## bare Cu(100), reaction MoCl5 → MoCl4* + Cl* (dissociative adsorption), 1.01 nm² cell
r2SCAN+rVV10 results
remark: the saddle may be that of another motion
d(Mo–Cl) at the TS (bond cleaved): 3.57 Å
lower limit of the transition-state imaginary frequency: 30 1/cm